First-principles data

Crystal & Case & Theory & Remark & r(Zr_attacked–O_leaving) [Å] & Distance from the molecule-derived N to the attacked Zr site [Å] & d(N_molecule–H_transferred) [Å] & r(leaving O···transferred H) [Å] \\
\hline
amorphous ZrSiO4 & reaction Zr-O + NH3 → Zr-NH2 + H-O of one molecule with one Zr-O bond, at one 1.99 Å bond picked as typical, with the attacked Zr bonded to 6 O, and the leaving O to 3 Zr at angles of 107° and 119° to the bond, with the molecule beside it, before it reacts & r²SCAN+rVV10 & a learned potential made the glass; other bonds change too & 2.08 & 2.24 & 1.02 & 3.91 \\